DFT results

When an O atom (bonded to 2 In, 1 Ga and 1 Zn; 3.26 Å from the defect) at an O vacancy holding one H (charge +1; as H on metal; the missing O was bonded to 4 In; nearest metals In at 2.1 Å, In at 2.3 Å, In at 2.3 Å, In at 2.5 Å and Ga at 3.5 Å) in a-In–Ga–Zn–O with cation ratio In:Ga:Zn = 3:1:2 is calculated with r²SCAN (remark: not checked against measurements; a learned potential made the glass; without the cell's charged background, about 0.2 eV higher per unit of positive charge; with the core hole its sign may differ), the initial-state contribution to the O 1s binding energy shift from the average over O atoms in the defect-free film is 0.32 eV and the O 1s binding energy shift in the initial-state approximation, relative to the same atom without the defect is 0.05 eV.

We ran ωB97X-D3(BJ) on gaseous MoClBr4 (name: tetrabromochloromolybdenum) and found that its Mo-Cl internuclear distance is 2.165 Å, its center-to-ligand Mo-Br separation is 2.406 Å, its narrowest Br–Mo–Br angle is 85 degrees, its θ_max(Br–Mo–Br) is 147 degrees, its smallest Br–Mo–Cl valence angle is 107 degrees and its maximum Br-Mo-Cl angle is 108 degrees.

We ran r2SCAN + dilute-defect thermodynamics on Mo_Si–Si_i complex in pentamolybdenum trisilicide [I4/mcm] (energetically most favorable configuration among those sampled) (remark: not checked against measurements) and found that its E_f^eff (300 °C, stoichiometric) is 5.60 eV, its Arrhenius formation energy at 300 °C in Mo-rich material (0.2 at.% excess Mo) is 5.17 eV and its Arrhenius formation energy at 300 °C in Si-rich material (0.2 at.% excess Si) is 6.24 eV.

When the gas-phase dissociative electron attachment e⁻ + ZnMe2(PH3) → ZnMe(PH3) + CH3⁻ is calculated with ωB97M-V//ωB97X-D3(BJ) (remark: not checked against measurements), the minimum energy thermochemically required for the reaction at 0 K is 3.14 eV.

We ran r2SCAN on r2SCAN+rVV10 geometries on a C atom (in CH3; bonded to 3 H, and to Si of the surface) of reacted AlMe2Cl (split into CH3AlCl (on O) and CH3 (on Si)) on non-crystalline SiO2 carrying 4.1 fluorine atoms per nm² of surface (adsorbed at an areal density of 0.69/nm²) (remark: one small patch, and a learned potential made the glass; the surface is metastable, as it has a lower form; other products may be lower) and found that its ground-state Bader charge of C is -0.82 e, its final-state Bader charge of C, including the core-hole charge is -1.47 e and its screening electrons gained by the adsorbate with the core hole (Bader count, which overstates charge transfer) is 0.22.

When the gas-phase ion-pair dissociation e⁻ + SbH2F → SbH2⁺ + F⁻ + e⁻ is calculated with ωB97M-V//ωB97X-D3(BJ) (remark: not checked against measurements), the minimum energy thermochemically required for the reaction at 0 K is 9.59 eV.

When Ti_Al at the Σ3 (111)[1-10] STGB in CsCl-type NiAl (Γ = 1/0.57 atoms/nm²) is calculated with RPBE (remark: not checked against measurements), the E_seg at the most stable segregation site, relative to a substitutional site in bulk NiAl (negative if bound) is -0.29 eV.

We ran one-shot HSE06 on r2SCAN+rVV10 orbitals and geometries on an unsupported 6-cation-layer HfO2 (010) slab cleaved from the antipolar Pbca phase (10.0 × 5.2 × 5.0 Å cell setting, -1.5% equibiaxial strain, adsorbate-free) (remark: not checked against measurements) and found that its E_surf (mean of both faces, relative to the equally strained crystal) is 1.9 J/m², its E − E_bulk(monoclinic P21/c, unstrained) is 554.2 meV per cation and its relative energy of the identically strained bulk counterpart (unstrained monoclinic P21/c bulk taken as zero) is 82.1 meV per cation.

When the etch step (*N)2(*NH)SiF + CHF3(g) → (*N)2SiF2 + *NH(CHF2) (CHF3 breaking the Si-N back bond (to *NH)) on β-Si3N4(0001) with surface densities of 6.0 NH2/nm² and 6.0 NH/nm² (1.50 nm^2 surface supercell) is calculated with transition-state theory on rev-vdW-DF2//r2SCAN+rVV10 (remark: r2SCAN+rVV10 missed its lab check on barriers), the log10 of the reaction rate per free site (s⁻¹) from the gas at 1 Torr and 25 °C is -68.8, the log10 of the reaction rate per free site (s⁻¹) from the gas at 1 Torr and 250 °C is -39.1, the log10 of the reaction rate per free site (s⁻¹) from the gas at 1 Torr and 600 °C is -23.1, the log10 of the rate coefficient in s⁻¹ for crossing the activation barrier from the adsorbed state, 25 °C is -62.3, the log10 of the rate coefficient in s⁻¹ for crossing the activation barrier from the adsorbed state, 250 °C is -31.0 and the log10 of the rate coefficient in s⁻¹ for crossing the activation barrier from the adsorbed state, 600 °C is -14.3.

When O2* dissociation to 2 O* on Ru(0001) pre-covered with 5.9 O atoms/nm² (cell cross-section 1.02 nm^2) is calculated with optB88-vdW//rev-vdW-DF2 (remark: the same calculation in rev-vdW-DF2 missed its lab check on clean surfaces' barriers; any barrier to entering the layer is left out; no saddle, as the path falls straight to the products; the top lies below the separated reactants or products), the apparent barrier along the proposed path, referenced to the gas-phase reactant is -2.01 eV.

We ran r²SCAN on an O vacancy near the interface of amorphous Al2O3 on bixbyite In2O3(001) (5.1 Å into the amorphous Al2O3 from interface 2, total charge +1, reaction: H in the O vacancy → the vacancy + H on a nearby anion) (remark: one path at one site in one model; an end point may not be fully relaxed; the end is hardly a minimum; the products have a lower arrangement; only H's modes are counted, with one too many at the saddle; not checked against measurements) and found that its zero-point energy of the transition state minus that of the reactant state, with hydrogen is 0.046 eV, its ZPE correction to the forward barrier (D) is 0.033 eV, its ZPE correction to the reverse activation energy (H) is -0.031 eV, its ΔZPE‡_rev (D) is -0.022 eV, its zero-point energy correction to the reaction energy, with hydrogen is 0.077 eV and its zero-point energy correction to the reaction energy, with deuterium is 0.055 eV.

When gaseous MoCl2(PMe3)2 (name: dichlorobis(trimethylphosphine)molybdenum) is calculated with binary-encounter-Bethe (BEB) theory on Hartree-Fock orbitals with an ωB97M-V threshold (remark: not checked against measurements; Hartree-Fock's electronic state may differ from DFT's; a ground state's spin is unsure), the total electron impact ionisation cross-section at 8 eV is 0.170 Å², the total electron impact ionisation cross-section at 10 eV is 0.643 Å², the total electron impact ionisation cross-section at 12 eV is 2.17 Å², the total electron impact ionisation cross-section at 15 eV is 6.21 Å², the total electron impact ionisation cross-section at 20 eV is 14.5 Å² and the total electron impact ionisation cross-section at 30 eV is 26.0 Å².

We ran r²SCAN on a Ga atom (bonded to 5 O; 3.81 Å from the defect) at interstitial H (charge -1; as H on metal; nearest metals Ga at 1.6 Å, Ga at 2.3 Å, Ga at 2.6 Å, Ga at 2.7 Å and Ga at 3.1 Å) in amorphous Ga2O3 (remark: not checked against measurements; a learned potential made the glass; usually not the lowest form at this charge; includes a lasting rearrangement of the glass; without the cell's charged background, about 0.2 eV higher per unit of positive charge; with the core hole its sign may differ) and found that its initial-state contribution to the Ga 1s binding energy shift from the average over Ga atoms in the defect-free film is -0.12 eV and its Ga 1s binding energy shift in the initial-state approximation, relative to the same atom without the defect is 0.15 eV.

When N on O's site next to Sn on Ga's site in InGaZnO4 [P2/m] (Ga and Zn ordered in rows, charge +1, spin 1/2, on the O site with 2 Ga and 2 Zn at a mean 2.03 Å, about C1 symmetry, nucleus: In with 6 O at 2.13 to 2.25 Å, 3.31 Å from the atom with the most spin) is calculated with DD-PBE0 on HSE06 geometries (remark: the isotropic part lacks core polarization), the isotropic part of the ¹¹⁵In hyperfine interaction is -19.6 MHz and the ¹¹⁵In anisotropic HF coupling A_aniso (A∥ = A_iso + 2A_aniso) is -0.28 MHz.

When a free-standing (110)-cut membrane of rutile-structured GeO2 (P42/mnm) comprising 4 cationic layers (2×1 surface unit cell, area 36 Å², NH3 adsorbed on both sides, 1 on each) is calculated with one-shot HSE06 on r2SCAN+rVV10 orbitals and geometries (remark: not checked against measurements; sensitive to the arrangement of H), the IP − IP_bare (each from the bulk valence band edge and averaged over both faces) is -2.66 eV.

When the reaction O-H* + O-AlMeCl* → (O)2AlCl* + CH4 (later ligand exchange; following O-H* + AlMe2Cl → O-AlMeCl* + CH4; the grafted Al is bonded to one O and two OH of the surface) on α-phase Al2O3(0001) surface after hydroxylation, with an areal density of bridging OH of 15.3 nm⁻² (periodic surface cell, 1.37 nm²) is calculated with RPBE//r2SCAN+rVV10 (remark: r2SCAN+rVV10 missed its lab check on barriers), the reaction barrier is 0.60 eV and the barrier for the back reaction of the adsorbed products is 2.23 eV.

When Ru at the Cu(111)/Ta2N(0001) coincidence interface (trigonal Ta2N, Ta-terminated) (one solute atom per 0.72 nm², with Ta2N strained -1.2% and -1.2% to fit a 13:9 surface-cell match at 13.9° rotation) is calculated with r²SCAN (remark: this method missed its lab check; an idealized interface, with no sites tried inside the Ta2N; the conductor would break within itself first), the Rice-Wang embrittlement energy per solute atom, signed negative for embrittlers and positive for cohesion enhancers, solute ending up on the Ta2N fracture surface is -0.14 eV and the change in Griffith work of interfacial separation due to the solute, per unit area, solute on the Ta2N free surface after cleavage is -0.03 J/m².

When merenskyite (palladium ditelluride) (after r2SCAN structural relaxation) is calculated with HSE06 (remark: without dispersion, so weakly bound layers or chains may lie too far apart), the Sharvin conductance per unit area through the (0001) plane is 0.496 ×10¹⁵ S/m², the Sharvin conductance per unit area through the (10-10) plane is 0.519 ×10¹⁵ S/m², the Sharvin conductance per unit area through the (11-20) plane is 0.523 ×10¹⁵ S/m² and the Sharvin conductance per unit area through the (10-11) plane is 0.508 ×10¹⁵ S/m².

We ran r2SCAN on r2SCAN+rVV10 geometries on a surface Cl atom (bonded to Ga; level with the surface's top heavy atom; one of 3 alike) of GaN(0001) slab with three Cl adatoms per four first-layer Ga atoms (remark: the slab has an unscreened polarization field) and found that its ground-state Bader charge of Cl is -0.60 e and its final-state Bader charge of Cl, including the core-hole charge is 0.08 e.

When copper diffusion via vacancies in tungsten hemicarbide [P-31m] (W-substitutional, in a pair with V_W, rich limits at Δμi = 0 or zero vacancy formation energy, whichever is reached first, without other compounds) is calculated with PBEsol on r2SCAN geometries (remark: the same calculation in r2SCAN missed its lab check; diffusion in real samples may be far faster), the diffusion activation energy at the equilibrium vacancy concentration under W-rich conditions is 4.53 eV and the diffusion activation energy at the equilibrium vacancy concentration under C-rich conditions is 4.42 eV.

We ran r2SCAN on r2SCAN+rVV10 geometries on an N atom (bonded to 2 H and C, and to Mo of the surface) of intact adsorbed BuNH2 on Mo(110) with half a monolayer of O adsorbed at three-fold hollows in a (2×1) pattern (adsorbed at an areal density of 0.89/nm²) and found that its ground-state Bader charge of N is -1.20 e, its final-state Bader charge of N, including the core-hole charge is -1.28 e and its screening electrons gained by the adsorbate with the core hole (Bader count, which overstates charge transfer) is 0.35.

We ran DD-PBE0 on r2SCAN+rVV10 geometries on Zn-doped anatase TiO2 with 1 Zn substituting for Ti and 1 oxygen vacancy per 8 formula units (most stable ordering identified (Cm), optimized at zero stress) (remark: not checked against measurements) and found that its calculated band gap is 4.0 eV.

We ran LAK + Landauer transport on interstitial B at the Σ5 (310)[001] symmetric tilt grain boundary in fluorite CoSi2 (1.12 solute atoms per nm²) (remark: the same calculation in r2SCAN missed its lab check on pure metals' clean boundaries; a lower structure may exist; may not be converged) and found that its ΔγGB (specific resistance change from the clean GB) is 0.51 fΩ m², its RA product is 2.98 fΩ m², its mean probability of electron backscattering at the interface is 70.1 % and its ballistic Landauer conductance per unit area is 0.2350 ×10¹⁵ S/m².

When perovskite-type SrTiO3 ((001) film at +1% biaxial strain, space group Ima2) is calculated with LDA (remark: not checked against measurements; its symmetry isn't settled), the strain energy referenced to the fully relaxed, stress-free cell is 10.3 meV per formula unit and the average in-plane normal stress (positive in tension) is 2.6 GPa.